Simulation summary

pyrite-type SnO2 [Pa-3] / LC-ωPBE / computed bandgap: 8.1 eV; vs experimental value: SnO2 (P42/mnm): band gap = 3.6 eV (n-type)
TiSiP [P4/nmm], +1.5% uniaxial strain along [110], other dimensions held / OFR2 / mean density of states in a window of roughly ±0.2 eV centred on E_F: 0.362 states/eV per atom
Co3Ni [I4/mmm] / MEAM (force field) / bulk elastic modulus: 206 GPa
Hg6Se5Te [P-3m1] / HSE06 hybrid DFT (remark: doubtful) / mean density of states in a window of roughly ±0.4 eV centred on E_F: 0.309 states/eV per atom
CsRbLi2GeO4 [P-1] / TASK / computed min. direct gap: 6.213 eV
V3PtN [Pm-3m] / DFT (PBEsol) (remark: without LO-TO splitting) / highest-frequency Γ mode without LO–TO splitting: 727 cm⁻¹
Pd2AuSn [P4/mmm] / TM / ΔE_f: -0.4 eV/atom
HgI [I4/mmm], (001) plane strained biaxially by -2% / evGW0@r²SCAN / computed min. direct gap: 3.170 eV
Cs3RbOI2 [Immm] / DFT (PBEsol) (remark: doubtful) / static ε_r: 9
Ca3HfGeO7 [I4mm] / vdW-DF-cx / computed bandgap: 3.0 eV
Sc3Fe2Cu [P4/mmm] / MS-PBEl / mean density of states in a window of roughly ±0.2 eV centred on E_F: 0.501 states/eV per atom
V2CrRh9 [P4/mmm], at the lattice parameters of V2CrCo9 / HSE06 hybrid DFT / magnetization M: 0.1 μB per atom